Simulation summary

According to DFT (LDA), InS (Pnnm) (strained +2.25% in shear between [010] and [100]) (remark: doubtful: it relaxed to a cell whose proportions differ from the given one's by over 8%) has a strain energy of 1.270 meV per atom and a tangential stress of 0.820 GPa.
At the DFT-HSE06 level, V4O9 (Pnma) (uniaxial [010] strain of +1.5%) (remark: doubtful: the cells may be in different spin or electronic states, so their differences needn't come from the stated change) shows a strain energy of -1.285 meV per atom and an axial stress under uniaxial loading (tensile positive) of 3.973 GPa.
According to MACE-MPA-0 (machine-learned potential), Y4Hf2As5P (Cm) (+2.4% uniaxial strain along [010], other dimensions held) has a strain energy of 6.490 meV per atom and an axial stress under uniaxial loading (tensile positive) of 3.760 GPa.
At the PET-OMAD-S (machine-learned potential) level, Pd4AuIn (C2/m) (+1.6% biaxial strain in the (001) plane) shows a strain energy of 4.450 meV per atom and an average in-plane stress (σxx + σyy)/2 (tensile > 0) of 2.783 GPa.
At the r2SCAN+D3(BJ) level, C10H14O4Pt (P-1) (-1.6% biaxial strain in the (001) plane) shows a strain energy of 0.413 meV per atom and an average in-plane stress (σxx + σyy)/2 (tensile > 0) of -0.509 GPa.
At the PET-OMat-S (machine-learned potential) level, GaAlBi2 (Pmm2) (+3% biaxial strain parallel to (001)) shows a strain energy of 10.36 meV per atom and an average in-plane stress (σxx + σyy)/2 (tensile > 0) of 1.594 GPa.
At the MACE-MPA-0 (machine-learned potential) level, Sr3Ga3Ge2TaO14 (P321) (+3% biaxial strain in (0001), no Poisson relaxation) shows a strain energy of 13.76 meV per atom and an average in-plane stress (σxx + σyy)/2 (tensile > 0) of 4.927 GPa.
At the DFT-PBEsol level, CaGe4O9 (C2) (-0.5% biaxial strain parallel to (010)) shows a strain energy of 0.484 meV per atom and an average in-plane stress (σxx + σyy)/2 (tensile > 0) of -1.057 GPa.
At the optB88-vdW level, HfZrI4Cl2 (C2) (+2% biaxial strain in (001), no Poisson relaxation) shows a strain energy of 3.327 meV per atom and an average in-plane stress (σxx + σyy)/2 (tensile > 0) of 0.722 GPa.
At the DFT-PBEsol level, SrZnBiF (P4/nmm) (+0.5% biaxial strain parallel to (001)) shows a strain energy of 0.282 meV per atom and an average in-plane stress (σxx + σyy)/2 (tensile > 0) of 0.408 GPa.
According to SOGGA, Pb3SnS2Se2 (Pmm2) (uniaxial [100] strain of +0.5%) has a strain energy of 0.110 meV per atom and an axial stress under uniaxial loading (tensile positive) of 0.288 GPa.
At the GFN1-xTB (tight binding) level, InGa3P4 (P3m1) (-1% biaxial strain parallel to (10-10)) shows a strain energy of 2.098 meV per atom and an average in-plane stress (σxx + σyy)/2 (tensile > 0) of -1.480 GPa.
At the MACE-MPA-0 (machine-learned potential) level, Pb6SSeTe4 (Cm) (-1% biaxial strain in the (100) plane) shows a strain energy of 1.786 meV per atom and an average in-plane stress (σxx + σyy)/2 (tensile > 0) of -0.950 GPa.
At the MACE-MPA-0 (machine-learned potential) level, Ca2PdAu3In2 (P3m1) (-1% biaxial strain parallel to (0001)) shows a strain energy of 1.740 meV per atom and an average in-plane stress (σxx + σyy)/2 (tensile > 0) of -1.251 GPa.
At the rev-vdW-DF2 level, Bi3SbS2Te4 (R3m) (-3.6% biaxial strain parallel to (0001)) shows a strain energy of 19.80 meV per atom and an average in-plane stress (σxx + σyy)/2 (tensile > 0) of -2.937 GPa.
According to PET-OMat-S+D3(BJ) (machine-learned potential), cinnabar-type HgSe (P3221) (+2.4% shear strain between [11-20] and [1-100]) has a strain energy of 0.706 meV per atom and a tangential stress of 0.375 GPa.
According to DFT-PBEsol, YBO2Se (Cmc21) (uniaxial [010] strain of -1.2%) has a strain energy of 0.643 meV per atom and an axial stress under uniaxial loading (tensile positive) of -0.747 GPa.
According to PET-MAD-S 1.6 (machine-learned potential), Zr3Co4Si4 (Immm) (-1.6% biaxial strain parallel to (001)) has a strain energy of 8.421 meV per atom and an average in-plane stress (σxx + σyy)/2 (tensile > 0) of -6.212 GPa.
According to MACE-MPA-0 (machine-learned potential), palmierite-type Sr3V2O8 (uniaxial [1-100] strain of +0.75%) has a strain energy of 0.178 meV per atom and an axial stress under uniaxial loading (tensile positive) of 0.520 GPa.
At the DFT-r2SCAN level, CrMnPt6 (P4/mmm) (+2% biaxial strain in the (110) plane) (remark: doubtful) shows a strain energy of 13.40 meV per atom.
According to EAM (force field), L10 AuCu (P4/mmm) (+0.8% uniaxial strain along [110]) (remark: doubtful: it relaxed to a cell whose proportions differ from the given one's by over 8%) has a strain energy of 0.226 meV per atom and an axial stress under uniaxial loading (tensile positive) of 0.639 GPa.
At the DFT-PBEsol level, triclinic Ag2Mo2O7 (+2% biaxial strain parallel to (100)) shows a strain energy of 2.293 meV per atom and an average in-plane stress (σxx + σyy)/2 (tensile > 0) of 1.360 GPa.
According to rev-vdW-DF2, CB4Cl6O (R3m) (strained +1.5% in shear between [0001] and [11-20]) has a strain energy of 0.062 meV per atom and a tangential stress of 0.062 GPa.
At the MACE-MPA-0 (machine-learned potential) level, Ta4CrW3N4 (I4mm) (+3% biaxial strain in (001), no Poisson relaxation) shows a strain energy of 44.14 meV per atom and an average in-plane stress (σxx + σyy)/2 (tensile > 0) of 17.96 GPa.
According to PET-OMat-S (machine-learned potential), ScAuAl (P-62c) (+1.6% biaxial strain in the (10-10) plane, other dimensions held) has a strain energy of 6.615 meV per atom and an average in-plane stress (σxx + σyy)/2 (tensile > 0) of 3.370 GPa.
At the DFT-PBEsol level, NpSi2 (C2/c) (+3% biaxial strain parallel to (001)) (remark: doubtful) shows a strain energy of 19.43 meV per atom.
According to PET-OMAD-S (machine-learned potential), Pb6CdSnSe8 (P2/m) (-1% uniaxial strain along [100]) has a strain energy of 0.325 meV per atom and an axial stress under uniaxial loading (tensile positive) of -0.370 GPa.
According to PET-OMAD-S+D3(BJ) (machine-learned potential), Nb3TeI7 (P3m1) (+1.6% [11-20] uniaxial strain, lateral dimensions fixed) has a strain energy of 2.072 meV per atom and an axial stress under uniaxial loading (tensile positive) of 1.395 GPa.
At the DFT-r2SCAN level, PdSn3 (Pmmn) (+0.5% biaxial strain parallel to (001)) shows a strain energy of 0.289 meV per atom and an average in-plane stress (σxx + σyy)/2 (tensile > 0) of 0.391 GPa.
According to rev-vdW-DF2, beta-InSe (P63/mmc) (+2.25% shear strain between [11-20] and [1-100]) has a strain energy of 0.988 meV per atom and a tangential stress of 0.469 GPa.
According to DFT-PBEsol, YZnSn (P63/mmc) (+1% biaxial strain parallel to (0001)) (remark: doubtful) has a strain energy of 1.982 meV per atom.
At the r2SCAN+D3(BJ) level, rhombohedral As2Te3 (uniaxial [0001] strain of +0.8%) shows a strain energy of 0.130 meV per atom and an axial stress under uniaxial loading (tensile positive) of 0.213 GPa.